Formula & System & Functional & Remark & Thermochemical threshold energy at 0 K [eV] \\
\hline
gas-phase dissociative electron attachment e⁻ + TiCp(NMe2) → TiCp⁻ + NMe2 & - & B2GP-PLYP-D3(BJ)//ωB97X-D3(BJ) & not checked against measurements; a ground state's spin is unsure & 3.26 \\
F⁻ formation from gaseous BFBr by electron-induced ion-pair dissociation, leaving BBr⁺ & - & B2GP-PLYP-D3(BJ)//ωB97X-D3(BJ) & not checked against measurements & 11.69 \\
gas-phase dissociative electron attachment e⁻ + InH2(NHMe) → InH(NHMe) + H⁻ & - & B2GP-PLYP-D3(BJ)//ωB97X-D3(BJ) & not checked against measurements & 2.46 \\
gas-phase ion-pair formation e⁻ + ZnMe(NHMe) → Zn(NHMe)⁺ + CH3⁻ + e⁻ & - & r²SCAN-D4//ωB97X-D3(BJ) & not checked against measurements; a ground state's spin is unsure & 10.81 \\
the gas-phase dissociative ionization e⁻ + Ir(OH) → Ir⁺ + OH + 2 e⁻ & - & B2GP-PLYP-D3(BJ)//ωB97X-D3(BJ) & not checked against measurements; a ground state's spin is unsure & 12.12 \\
the gas-phase dissociative ionization e⁻ + ScHEt2 → ScHEt + C2H5⁺ + 2 e⁻ & - & B2GP-PLYP-D3(BJ)//ωB97X-D3(BJ) & not checked against measurements & 10.96 \\
gas-phase dissociative attachment (e + Mo(OH)₃ → OH + Mo(OH)₂⁻) & - & CCSD(T)//ωB97X-D3(BJ) & not checked against measurements & 3.59 \\
gas-phase dissociative electron attachment e⁻ + i-C3F7I → CF3CFI + CF3⁻ & parent molecule: heptafluoro-2-iodopropane & PBE0-D3(BJ)//ωB97X-D3(BJ) & not checked against measurements & 1.97 \\
dissociative electron ionisation of isolated GaCl₂(OSiH₃) (products: GaCl₂, rearranged SiH₃O⁺, 2 e⁻) & - & ωB97M-V//ωB97X-D3(BJ) & not checked against measurements & 10.48 \\
the gas-phase dissociative ionization e⁻ + GeMeF2 → GeF2⁺ + CH3 + 2 e⁻ & - & CCSD(T)//ωB97X-D3(BJ) & not checked against measurements & 12.57 \\
gas-phase dissociative ionization e⁻ + Hf(vinyl)Cl3 → Hf(vinyl)Cl2⁺ + Cl + 2 e⁻ & - & B2GP-PLYP-D3(BJ)//ωB97X-D3(BJ) & not checked against measurements & 12.20 \\
Br⁻ formation from gaseous NFBr₂ by electron-induced ion-pair dissociation, leaving NFBr⁺ & - & CCSD(T)//ωB97X-D3(BJ) & not checked against measurements & 8.20 \\
the gas-phase ion-pair formation e⁻ + SnCl3(OPh) → SnCl2(OPh)⁺ (rearranged) + Cl⁻ + e⁻ & - & B2GP-PLYP-D3(BJ)//ωB97X-D3(BJ) & not checked against measurements & 7.30 \\
gas-phase dissociative ionization e⁻ + BCl3(OMe2) → BCl3⁺ + Me2O + 2 e⁻ & - & CCSD(T)//ωB97X-D3(BJ) & not checked against measurements & 12.12 \\
HfF₃(C₂H₄)⁺ + F + 2e⁻ channel in electron ionization of gaseous HfF₄(C₂H₄) & - & r²SCAN-D4//ωB97X-D3(BJ) & not checked against measurements & 13.22 \\
PtCl₂⁻ + O dissociation channel of electron attachment to an isolated PtOCl₂ molecule & - & ωB97M-V//ωB97X-D3(BJ) & not checked against measurements; a ground state's spin is unsure & -1.28 \\
gas-phase ion-pair formation e⁻ + n-C3F7OCH3 → CF3CF2CF2OCH2⁺ + H⁻ + e⁻ & parent molecule: heptafluoropropyl methyl ether & ωB97M-V//ωB97X-D3(BJ) & not checked against measurements & 11.48 \\
O⁻ formation via the gas-phase ion-pair process HfO + e → O⁻ + Hf⁺ + e & - & CCSD(T)//ωB97X-D3(BJ) & not checked against measurements; includes a large, rough spin-orbit shift; an atom's spin-orbit lowering may be too small & 13.48 \\
gas-phase dissociative ionization e⁻ + SiH(NHtBu)2 → SiH(NHtBu)⁺ + NHtBu + 2 e⁻ & - & r²SCAN-D4//ωB97X-D3(BJ) & not checked against measurements & 10.20 \\
the gas-phase dissociative ionization e⁻ + RuBr2(CO)2 → RuBr(CO)2 + Br⁺ + 2 e⁻ & - & r²SCAN-D4//ωB97X-D3(BJ) & not checked against measurements & 14.42 \\
the gas-phase ion-pair formation e⁻ + ZrCl2(OtBu) → ZrCl2⁻ + OtBu⁺ (rearranged) + e⁻ & - & B2GP-PLYP-D3(BJ)//ωB97X-D3(BJ) & not checked against measurements & 9.90 \\
NbH₂⁻ + H dissociation channel of electron attachment to an isolated NbH₃ molecule & - & PBE0-D3(BJ)//ωB97X-D3(BJ) & not checked against measurements; a structure keeps a stray imaginary mode & 1.57 \\
dissociative attachment process e + NbF₂Cl → F⁻ + NbFCl in the gas phase & - & r²SCAN-D4//ωB97X-D3(BJ) & not checked against measurements & 2.63 \\
dissociative electron capture by WBr to give W + Br⁻ in the gas phase & - & B2GP-PLYP-D3(BJ)//ωB97X-D3(BJ) & not checked against measurements; a ground state's spin is unsure & 0.52 \\